First-principles data

Ga2NP(010) surface (Cm, No. 8), 5.3 Å thick film / r2SCAN+rVV10 / surface energy: 1.0 J/m2
IrNi5(010) surface (Cm, No. 8), 7.6 Å thick film / DFT-r2SCAN / net moment: 0.8 μB/atom
Sn2Si4C5Ge (P2, No. 3), Si_i (q = 0) center, 24-atom supercell, referenced to the pure elements / DFT-HSE06 / defect formation energy: 5.0 eV
YScS3 (Cmcm, No. 63) / AM05 (remark: doubtful: it includes the strain energy of another functional's geometry) / energy of formation: -2.1 eV/atom